{"formula": "orthorhombic CsHO", "sg": "#62", "case": "(100) slab, 6.6 Å film", "xc": "HISS+SOC", "calculated Eg (direct) [eV]": 4.449}
{"formula": "Cu2ZnSnS4", "sg": "I-42m", "case": "W substituting for Sn, 1 in 5", "xc": "PBEsol", "net spin magnetisation per cell [μB]": 1.926, "maximum local spin moment [μB]": 0.934}
{"formula": "monoclinic K2ThAu2Te4", "sg": "#12", "case": "neutral Th-site vacancy (V_{Th}), 36-atom cell, from the pure elements", "xc": "PBEsol", "formation energy E_f [eV]": 5.96}
{"formula": "AlGa3Sn4Te4", "sg": "Pm", "xc": "HSE06+D3(BJ)", "ΔH_mix relative to GaSnTe (R-3m) and AlSnTe (R-3m) [meV per atom]": -1.101}
{"formula": "cubic VPd3", "sg": "#221", "case": "Sr on the vanadium site (Sr_{V}), 1 in 8", "xc": "PBEsol+DMFT", "highest long-lived on-site d-electron moment in the paramagnetic (PM) phase [μB]": 1.820, "largest instantaneous d-shell moment m_inst [μB]": 2.501}
{"formula": "monoclinic MnCoP6", "sg": "#12", "case": "neutral P-site vacancy (V_{P}) (site 2 of 4), 32-atom cell", "xc": "PBEsol+DMFT", "highest long-lived on-site d-electron moment in the paramagnetic (PM) phase [μB]": 2.636, "largest instantaneous d-shell moment m_inst [μB]": 2.959}
{"formula": "BaHfS3", "sg": "Cmmm", "case": "V substituting for Hf, 1 in 6", "xc": "r²SCAN", "net spin magnetisation per cell [μB]": 1, "maximum local spin moment [μB]": 1.077}
{"formula": "rhombohedral MgAu4CuAl2", "sg": "#166", "xc": "r²SCAN", "E_form [eV atom⁻¹]": -0.37}
{"formula": "L12-ordered Fe3Pt", "case": "(311) slab, 4.4 Å film", "xc": "HSE06", "DOS within ~0.2 eV of EF [states/eV per atom]": 0.308, "spin polarisation near the Fermi level [%]": -20.86, "maximum local spin moment [μB]": 3.355}
{"formula": "cubic MgPtTe", "sg": "#216", "case": "neutral Mg-site vacancy (V_{Mg}), 24-atom cell", "xc": "r²SCAN", "DOS within ~0.4 eV of EF [states/eV per atom]": 0.168}
{"formula": "monoclinic Na2CrF4", "sg": "#14", "case": "(010) slab, 4.7 Å film", "xc": "PBEsol", "VBM depth below vacuum [eV]": 3.01}
{"formula": "cubic YScInAl", "sg": "#216", "xc": "r²SCAN", "cell parameter a [Å]": 7.156, "mass per unit volume [g/cc]": 4.997, "mean NN distance [Å]": 3.099, "minimum atomic pair distance r_min [Å]": 3.099}
{"formula": "monoclinic Ga2Al3BSb6", "sg": "#8", "xc": "MACE-MPA-0 (machine-learned potential)", "B0 [GPa]": 54}
{"formula": "tetragonal Mo3Pt2Cu3", "sg": "#115", "case": "Ir on the Pt site (Ir_{Pt}) (next to 8 Cu and 4 Mo), 1 in 8", "xc": "BLYP", "DOS within ~0.4 eV of EF [states/eV per atom]": 0.682}
{"formula": "rhombohedral Zn2Ga3Al6", "sg": "#166", "case": "neutral Ga-site vacancy (V_{Ga}) (site 1 of 2), 44-atom cell", "xc": "r²SCAN", "average outward displacement of the defect's nearest neighbors [Å]": -0.050, "maximum host-atom displacement [Å]": 0.124}
{"formula": "monoclinic Zr3Ru2Si4", "sg": "#12", "case": "neutral interstitial H atom (H_{i}), 27-atom cell", "xc": "HSE06", "DOS within ~0.4 eV of EF [states/eV per atom]": 0.380}
{"formula": "orthorhombic BaSrGe3", "sg": "#63", "case": "(001) slab, 10.5 Å film", "xc": "PBEsol", "DOS within ~0.2 eV of EF [states/eV per atom]": 0.445}
{"formula": "tetragonal RuFeIr6", "sg": "#123", "xc": "PBEsol", "DOS within ~0.4 eV of EF [states/eV per atom]": 1.007, "maximum local spin moment [μB]": 2.219}
{"formula": "orthorhombic La2Rh4AgSn3", "sg": "#21", "case": "As on the Sn site (As_{Sn}) (8-fold site), 1 in 9", "xc": "PBEsol", "DOS within ~0.4 eV of EF [states/eV per atom]": 0.601}
{"formula": "triclinic ordered MgAs0.5P3.5", "sg": "#1", "xc": "evGW0@r2SCAN", "50th-percentile optical transition energy [eV]": 5.358}
{"formula": "CuBC4N4", "sg": "P-43m", "case": "Cd substituting for Cu, 1 in 4", "xc": "PET-OMat-S (machine-learned potential)", "substitution energy [eV]": -0.16}
{"formula": "Ca4IrO6", "sg": "R-3c", "case": "Sn substituting for Ir, 1 in 4", "xc": "r2SCAN+rVV10", "substitution energy [eV]": -2.45}
{"formula": "monoclinic PtPdSe4", "sg": "#12", "xc": "OFR2", "remark": "doubtful: it includes the strain energy of another functional's geometry", "E_form [eV atom⁻¹]": -0.37}
{"formula": "K2CdSn", "sg": "Cmcm", "case": "In substituting for Cd, 1 in 8", "xc": "r²SCAN", "cell parameter a [Å]": 10.90, "b [Å]": 8.695, "cell length c [Å]": 6.366, "mean distance between the dopant and its 2 nearest neighbours [Å]": 2.782, "atomic volume change ΔΩ/Ω0 [%]": -0.501}